Calculated properties

Formula & Space group & Functional & Formation enthalpy [eV atom⁻¹] \\
\hline
SnZnO2 & P4mm & SevenNet-0+D3(BJ) (machine-learned potential) & -1.20 \\